When a neutral Al vacancy in Pt3NiCuAl3 (R3) (32-atom cell) is calculated with DFT-r2SCAN, the density of states within about 0.4 eV of the Fermi energy is 0.386 states/eV per atom.